fergusonite LuNbO$_4$ (C2/c, no. 15), under biaxial strain of +3% in the (001) plane by MACE-MPA-0 (machine-learned potential) -> elastic strain energy 10.85 meV per atom, direction-averaged in-plane stress σ$_{ip}$ (positive for tension) 3.576 GPa
trigonal Sr$_3$Al$_3$Si$_2$SbO$_{14}$ (P321, no. 150), under biaxial strain of -1.5% in the (0001) plane by MACE-MPA-0 (machine-learned potential) -> elastic strain energy 3.266 meV per atom, direction-averaged in-plane stress σ$_{ip}$ (positive for tension) -2.704 GPa
hexagonal CoAl$_3$ (P6$_3$/mmc, no. 194), uniaxially strained by +2.25% along [0001] by MEAM (force field) -> elastic strain energy 3.891 meV per atom, uniaxial stress σ (positive in tension) 3.757 GPa
trigonal Si$_5$Ge$_6$C (P3m1, no. 156), uniaxially strained by +1.5% along [0001] by DFT (PBEsol) -> elastic strain energy 2.319 meV per atom, uniaxial stress σ (positive in tension) 2.552 GPa
rhombohedral CdHg$_3$S$_4$ (R3m, no. 160), uniaxially strained by +1.6% along [1$\bar{1}$00] by PBEsol+D3(BJ) -> elastic strain energy 0.662 meV per atom, uniaxial stress σ (positive in tension) 0.564 GPa
tetragonal InSe (I4/mmm, no. 139), under biaxial strain of +1% in the (001) plane by PET-OMat-S (machine-learned potential) -> elastic strain energy 1.426 meV per atom, direction-averaged in-plane stress σ$_{ip}$ (positive for tension) 0.877 GPa
rhombohedral Mg$_3$Hg$_4$Se$_2$Te$_5$ (R3m, no. 160), uniaxially strained by +1.6% along [0001] by DFT (PBEsol) -> elastic strain energy 1.235 meV per atom, uniaxial stress σ (positive in tension) 0.785 GPa
tetragonal Cs$_2$CuAuCl$_2$Br$_4$ (I4/mmm, no. 139), uniaxially strained by -3% along [100] by MACE-MPA-0 (machine-learned potential) -> elastic strain energy 1.022 meV per atom, uniaxial stress σ (positive in tension) -0.323 GPa
tetragonal SnGe$_3$Pb$_6$ (I$\bar{4}$m2, no. 119), under biaxial strain of +3% in the (001) plane by PET-MAD-S 1.6 (machine-learned potential) -> elastic strain energy 9.833 meV per atom, direction-averaged in-plane stress σ$_{ip}$ (positive for tension) 1.439 GPa
cubic In$_3$S$_4$ (Fd$\bar{3}$m, no. 227), under biaxial strain of -2% in the (001) plane by SevenNet-0 (machine-learned potential) -> elastic strain energy 1.420 meV per atom, direction-averaged in-plane stress σ$_{ip}$ (positive for tension) -0.492 GPa
hexagonal HfZrB$_4$ (P6/mmm, no. 191), under biaxial strain of -1% in the (10$\bar{1}$0) plane by PET-OMat-S (machine-learned potential) -> elastic strain energy 3.860 meV per atom, direction-averaged in-plane stress σ$_{ip}$ (positive for tension) -6.262 GPa
Ti$_2$AlN MAX phase, under biaxial strain of +1.5% in the (11$\bar{2}$0) plane by MACE-MPA-0 (machine-learned potential) -> elastic strain energy 6.580 meV per atom, direction-averaged in-plane stress σ$_{ip}$ (positive for tension) 5.141 GPa
monoclinic La$_2$YScO$_6$ (P2$_1$/c, no. 14), under biaxial strain of +1.6% in the (001) plane, other dimensions fixed by DFT (PBEsol) -> elastic strain energy 7.806 meV per atom, direction-averaged in-plane stress σ$_{ip}$ (positive for tension) 5.700 GPa
trigonal Cd$_3$Zn$_3$Se$_5$Te (P3m1, no. 156), under biaxial strain of +0.8% in the (0001) plane by DFT (r2SCAN) -> elastic strain energy 0.847 meV per atom, direction-averaged in-plane stress σ$_{ip}$ (positive for tension) 0.737 GPa
orthorhombic In$_3$GaP$_4$ (Amm2, no. 38), under biaxial strain of +2.25% in the (001) plane by PET-OMat-S (machine-learned potential) -> elastic strain energy 6.821 meV per atom, direction-averaged in-plane stress σ$_{ip}$ (positive for tension) 1.906 GPa
triclinic Sc$_2$HfZr$_2$Co$_2$ (P1, no. 1), +2% strain along the [100] axis, no transverse cell relaxation by DFT (r2SCAN) -> elastic strain energy 3.680 meV per atom, uniaxial stress σ (positive in tension) 2.801 GPa